When the Si–O cleavage reaction of Si(OH)3-OH with H2PO4⁻ (solvent: water) (3 added explicit waters, c(etchant) = 1 mol/L, along the associative path) is calculated with B3LYP-D4/C-PCM (remark: this method missed its lab check), the Gibbs free energy at 25 °C of the upper point relative to the lower point (points taken from the ωB97M-V barrier) is 65.1 kJ/mol.
When an unsupported (112) nanosheet comprising 8 cationic layers of t-HfO2 (P42/nmc) (Miller indices referred to a 3.6 × 3.6 × 5.2 Å cell, 4 H2O adsorbed per 36 Å² surface cell on each side) is calculated with PBEsol on r²SCAN+rVV10 geometries (remark: the same calculation in r2SCAN+rVV10 missed its lab check; it may have no barrier to the lower form; only metastable), the surface energy γ (mean of both faces, relative to the crystal and free H2O at 0 K) is -0.65 J/m^2 and the mean H2O uptake energy per molecule, relative to the adsorbate-free film (negative if downhill) is -1.338 eV.
When an As_O center in wurtzite zinc oxide (defect conc. 1E20/cm³, zero charge, 1 unpaired e⁻, directional avg.) is calculated with PBEsol (partly with r²SCAN force constants) + T-matrix and Boltzmann transport (remark: the same calculation in r2SCAN missed its lab check; leaves out scattering by the defect's spin or reorientation; sensitive to a small gap between the defect's levels), the κ_L at 200 K is 32.1 W m⁻¹ K⁻¹, the κ_L at 400 K is 18.2 W m⁻¹ K⁻¹ and the κ_L at 600 K is 12.5 W m⁻¹ K⁻¹.
When a pair of neutral N and As atoms in vacuum (lowest-energy spin-unrestricted solution found) is calculated with scalar-relativistic r²SCAN, the ⟨S²⟩ at 0.9 Å is 0.00, the ⟨S²⟩ at 1 Å is 0.00, the ⟨S²⟩ at 1.1 Å is 0.00, the ⟨S²⟩ at 1.2 Å is 0.00, the ⟨S²⟩ at 1.3 Å is 0.00 and the ⟨S²⟩ at 1.4 Å is 0.00.
We ran DFT (r2SCAN) on S_As substitutional defect in the As core of a 60° full dislocation in gallium arsenide [F-43m] (Burgers vector 1/2⟨110⟩, line along ⟨110⟩, glide plane (111), core structure: glide set, with a 5/7 ring and a single period, one defect per 16.0 Å of line) and found that its shortest bond length of S at the dislocation core in the +1 charge state is 2.37 angstrom, its Löwdin charge on S at the dislocation core in charge state +1 is -0.08 e, its distance from the dislocation core center to the most stable site, q = +1 is 3.8 angstrom and its percentage excess in Voronoi volume, in the pristine core, at its preferred site in charge state +1 is -7.4 %.
We ran DD-PBE0 on HSE06 geometries on a C_i center in β-gallium oxide [C2/m] (charge +3, spin 1/2, about Cs symmetry, nucleus: Ga with 6 O at 1.91 to 2.11 Å, 4.84 Å from the atom with the most spin, mean of 2 alike) (remark: this charge is never the stable one) and found that its ⁶⁹Ga quadrupolar coupling constant C_Q is 12.5 MHz and its spin density integrated over the atom's Voronoi cell is 0.002 electrons.
We ran scalar-relativistic r²SCAN on a pair of neutral He and Ga atoms in vacuum (interaction energy as a fraction of the bare internuclear repulsion, lowest state identified) (remark: not checked against measurements) and found that its screening function χ at an internuclear separation of 0.07 Å is 0.596, its screening function χ at an internuclear separation of 0.1 Å is 0.500, its screening function χ at an internuclear separation of 0.125 Å is 0.437, its screening function χ at an internuclear separation of 0.15 Å is 0.383, its screening function χ at an internuclear separation of 0.2 Å is 0.294 and its screening function χ at an internuclear separation of 0.25 Å is 0.226.
When the reaction MoO(OH)I2* → MoO2I2* + H* on Mo(111) is calculated with rev-vdW-DF2 (remark: the barrier may be far too high, as the path may not begin at the reactant's lowest pose), the breaking O-H bond distance at the TS is 1.29 angstrom, the modulus of the imaginary harmonic frequency of the transition structure on a rigid slab is 1464 cm-1, the net charge on the adsorbate at the saddle point (Bader partitioning) is -1.80 e and the zero-point energy correction to the forward activation energy is -0.17 eV.
When interstitial Fe at the perfect screw dislocation in silicon [Fd-3m] (Burgers vector 1/2⟨110⟩, line along ⟨110⟩, core structure: glide set, reconstructed with a double period, one defect per 15.4 Å of line) is calculated with DFT (r2SCAN), the nearest-neighbor distance of Fe in bulk, q = +1 is 2.41 angstrom, the Löwdin atomic charge on Fe in the bulk (q = +1) is 0.77 e and the Hirshfeld μ(Fe), bulk site, charge state +1 is 2.46 Bohr magnetons.
We ran DFT (PBEsol) on the band of the bend of CH bonded to two C and Hf (the highest in wavenumber of 5 such; 2 modes per cell) at the reacting site after the step O-H* + Hf(MeCp)2Me(OMe) → O-Hf(MeCp)2(OMe)* + CH4 on α-cristobalite SiO2(101) with a single-silanol density of 4.9 nm⁻² (in-plane cell area of 1.6 nm²) (remark: not checked against measurements; the product may have lower forms) and found that its per-cell infrared absorption intensity for light polarized normal to the surface is 3.0 km/mol.
We ran B2GP-PLYP-D3(BJ)//ωB97X-D3(BJ) on the dissociative (e,2e) reaction of gas-phase SiHFCl leading to neutral SiHCl and the F⁺ ion (remark: not checked against measurements) and found that its 0 K thermochemical limit for the reaction is 22.52 eV.
When a •N=Si2 center near the interface of Si2N2O on Si(001) (4.7 Å into the a-Si2N2O from interface 2) is calculated with hybrid DFT (HSE06) (remark: one site in one model; shallow levels aren't counted), the charge state stable for all Fermi levels in the Si band gap is -1 e.
We ran r²SCAN on r²SCAN+rVV10 geometries on a surface Zr atom (bonded to 7 O; 1.2 Å below the surface's top heavy atom; one of 3 alike) of monoclinic ZrO2(-111) hydroxylated to 4.5 bridged OH groups/nm² and found that its Bader effective charge of zirconium in the ground state is 2.68 e and its QTAIM charge of Zr in the presence of the core hole, including the hole's charge is 2.71 e.
We ran r²SCAN+rVV10 on planar-constrained hexagonal h-GaN with 33.3% of the cations replaced by In (ε_xx = ε_yy = +3% referred to the wurtzite phase's (0001) plane, one SQS realization, Ga32In16N48) (remark: not checked against measurements) and found that its energy relative to the wurtzite film is 379.2 meV per formula unit.
When H diffusion into the Si-terminated CoSi2(111) surface (the most weakly bound atom of an adsorbed layer of 10.1 H atoms/nm² (5 per cell), with the others left on the surface, from its most stable site up to 2.58 Å deep to that 2.58 to 5.16 Å deep, no tunneling) is calculated with rev-vdW-DF2 + harmonic transition-state theory (remark: not checked against measurements; the thin clean slab is slightly more stable with its upper planes slid), the log₁₀[k(200 °C)/s⁻¹] is 10.7, the log₁₀[k(300 °C)/s⁻¹] is 11.1 and the log₁₀[k(400 °C)/s⁻¹] is 11.4.
When an F atom (bonded to Al and Ru of the surface) of reacted MoF6 (split into F5Mo (on Al and Ru) and F (on Al and Ru)) on bare RuAl(110) surface (at a coverage of 1.00/nm²) is calculated with PBEsol ΔSCF on r²SCAN+rVV10 geometries (remark: not checked against measurements; other products may be lower), the ΔBE(F 1s) vs. F bonded to Mo in MoF6(g) (adsorbate-free surface work function Φ added) is -4.02 eV.
When HF on F/H-terminated AlN(10-10) (one F atop every surface Al, one H atop every surface N) (molecular adsorption, coverage 1.08 nm⁻²) is calculated with RPBE-D3//r²SCAN+rVV10 (remark: not checked against measurements), the adsorption energy (negative if bound) is -0.42 eV.
We ran ωB97M-V without VV10//ωB97X-D3(BJ) on gaseous AlCl(PH3) (name: chloro(phosphine)aluminium) and found that its magnitude of the dipole moment is 2.36 D.
We ran HSE06 on r²SCAN+rVV10 geometries on non-polar orthorhombic (Pbcn) HfO2 with In on 3.12% of the cation sites and Nb on 3.12% of the cation sites (stress-free, one quasi-random Hf30InNbO64 cell) (remark: not checked against measurements) and found that its energy difference from the polar Pca2_1 phase, E − E(Pca2_1) is -13.9 meV per formula unit.
We ran RPBE on PBEsol geometries on substitutional Mn (W site) at the 1/2⟨111⟩ dislocation of edge character in tungsten [Im-3m] (b = 1/2⟨111⟩, line direction ⟨112⟩, slip plane (110), defect spacing of 7.7 Å along the line) (remark: the same calculation in r2SCAN missed its lab check) and found that its E_b to the dislocation, positive if attractive is 1.12 eV.
When In-doped Si3Ge (P-4m2, 0.694% of Si sites substituted, 2.5×10²⁰ cm⁻³) (ordered alloy, periodic array of neutral dopants, site beside 2 Si and 2 Ge, at the undoped r2SCAN lattice, site symmetry mm2, no spin-orbit coupling) is calculated with DFT (r2SCAN) (remark: the same calculation in HSE06 missed its lab check; another form is close in energy, and other methods may prefer it), the calculated band gap change of the undoped host at the same hole concentration in a jellium background is 0.005 eV, the hole effective mass from the plasma frequency (undoped host in jellium, same p) is 0.317 m0 and the ħω_p (unscreened, undoped host with jellium background, equal hole density) is 1.04 eV.
We ran DFT (r2SCAN) on a Si_Ca center in alpha-calcium fluoride (remark: this charge state isn't settled) and found that its minimum Si–F interatomic distance in charge state +2 is 1.68 angstrom, its Si displacement from the ideal lattice site, charge state +2 is 0.51 angstrom, its minimum Si–F interatomic distance in charge state 0 is 1.96 angstrom, its Si displacement from the ideal lattice site, charge state 0 is 0.41 angstrom, its minimum Si–F interatomic distance in charge state -1 is 1.89 angstrom and its Si displacement from the ideal lattice site, charge state -1 is 0.86 angstrom.
When the gas-phase ligand exchange BBr3 + SiH2Cl2 → BBr2Cl + SiH2BrCl is calculated with ωB97X-D3(BJ), the entropy of activation at 298 K and 1 bar (singlet pathway, from separated reactants) is -171.6 J/(mol K) and the ΔE_ZPE (singlet TS minus separated reactants) is 2.5 kJ/mol.
We ran DFT (r2SCAN) on a vacant Lu site on the Lu-terminated (010) facet of LuSi (structure type CrB) (most stable bulk-truncated termination) (remark: not checked against measurements; uses lower magnetic states in which it wasn't relaxed; this ideal face wouldn't be stable in equilibrium) and found that its hTST prefactor for jumps in the [001] direction is 20 THz and its magnitude of the imaginary mode frequency at the saddle point for the hop along [001] is 1.7 THz.
When AlCu3 [Pmmn] ((101) top surface, current along [010], single crystal, fully diffuse surfaces, setting with a < b) is calculated with r²SCAN + a Boltzmann size-effect model (remark: not checked against measurements; its bulk resistivity comes from a calculation that missed its lab check), the resistivity of a 5 nm wide square wire at 295 K is 21.2 μΩ cm, the resistivity of a 10 nm wide square wire at 295 K is 13.5 μΩ cm and the resistivity of a 20 nm wide square wire at 295 K is 9.41 μΩ cm.
When the (Sb_Ge–V_Ge) defect complex in alpha-germanium (total magnetization (μB): 2 for q = -1, 1 for q = -2) is calculated with hybrid DFT (HSE06) (remark: the spin is unsure; depends on the cell's size; such values missed their lab check), the emission linewidth at 0 K for electron capture by the -1 charge state is 0.06 eV and the photoluminescence linewidth at 0 K for recombination of a valence-band hole with the defect in charge state -2 is 0.05 eV.
We ran LAK on r²SCAN geometries on an O atom (bonded to 3 In and 1 Ga; 3.04 Å from the defect) at an O vacancy holding one H (charge -1; as H on metal; the missing O was bonded to 1 In, 1 Ga and 1 Zn; nearest metals In at 1.7 Å, Zn at 1.8 Å, Ga at 2.3 Å, In at 3.7 Å and In at 4.2 Å) in low-density amorphous InGaZnO4 (4.75 g/cm³) (remark: such values missed their lab check; a learned potential made the glass; metals trap two of the electrons, and in HSE06 such forms are almost never as stable as charge +1) and found that its ¹⁷O quadrupolar coupling constant C_Q is -2.55 MHz.
We ran ωB97M-V without VV10//ωB97X-D3(BJ) on gaseous InH(NH3) (name: amminehydridoindium) and found that its magnitude of the dipole moment is 3.76 D.
When the ligand transfer F* + SiCl2(CH3)2 → Cl* + SiFCl(CH3)2, which hands Cl to a top Mg atom (originally bonded to 5 F) on (110) MgF2 surface (surface area of 1.58 nm² per cell) is calculated with transition-state theory on RPBE//r²SCAN+rVV10 (remark: r2SCAN+rVV10 missed its lab check on barriers), the base-10 logarithm of the forward rate per unoccupied site in s⁻¹, from the gas at 1 Torr, 150 °C is -11.3, the base-10 logarithm of the forward rate per unoccupied site in s⁻¹, from the gas at 1 Torr, 250 °C is -9.1 and the base-10 logarithm of the forward rate per unoccupied site in s⁻¹, from the gas at 1 Torr, 350 °C is -7.6.
When Y-doped tetragonal (P42/nmc) HfO2 with Y on 6.25% of cation sites and compensating vacancies on 1.56% of O sites (polar-phase (001) in-plane lattice, ε_∥ = +3%, this phase in its lowest-energy epitaxial orientation, single quasirandom Hf30Y2O63 supercell) is calculated with r²SCAN+rVV10 (remark: this method missed its lab check; the tetragonal cell is distorted, and is tetragonal only on average), the tr(ε^S)/3 (static, relative) is 27.4, the static ε^S_33 in the film frame, with the fourfold axis in the film plane is 27.0, the lowest principal low-frequency permittivity at constant strain, electronic plus ionic is 17.3, the intermediate principal value of the clamped static dielectric tensor is 26.7 and the greatest principal value of the static relative permittivity tensor at zero strain change is 38.1.
When the reaction Si2H6(g) → SiH3* + SiH3* (dissociative adsorption; SiH3 goes to the P atom and SiH3 to the In atom) at the two atoms of one dimer (bare In and bare P) on clean mixed-dimer InP(001)-(2×4) surface (A = 2.77 nm² per surface cell) is calculated with r²SCAN+rVV10, the transition-state Bader charge of the reacting In atom is 0.52 e and the transition-state Bader charge of the reacting P atom is -1.07 e.
When amorphous AlN with one added Ca atom (charge state q = +2, arithmetic mean over cells) is calculated with DD-PBE0 on r²SCAN geometries (remark: not checked against measurements; a learned potential made the glass; a lower path may be missing), the activation barrier for moving 10 Å from the ground-state site is 3.43 eV.